[PBEsol] AgCuCdSnTe4 (space group I-4): formation energy = -0.16 eV/atom
[PBEsol] MoIn4 (space group Im-3m): lowest optical phonon at the zone centre (negative if imaginary) = 32.37 cm⁻¹
[MACE-MPA-0 (machine-learned potential)] PbSc2SnO6 (space group R3): volume = 13.5 Å³/atom
[PBEsol] KLaTi2O6 (space group C2/m), +2% uniaxial strain along [010]: energy relative to the unstrained cell = 3.056 meV/atom, uniaxial stress, positive in tension = 2.934 GPa
[HSE06] HfNbC (space group R3m): volume = 15.1 Å³/atom
[r²SCAN] TiMo3Si2C6 (space group P3m1), +1.5% uniaxial strain along [0001]: lowest optical phonon at the zone centre (negative if imaginary) = 48.97 cm⁻¹
[PBEsol] In2SbTe (space group P4/mmm): density of states within about 0.2 eV of the Fermi level = 0.365 states/eV per atom, mean Fermi velocity = 9.520 10⁵ m/s
[HSE06] Au2In2Sb (space group P-3m1), -4.5% uniaxial strain along [11-20]: density of states within about 0.2 eV of the Fermi level = 0.344 states/eV per atom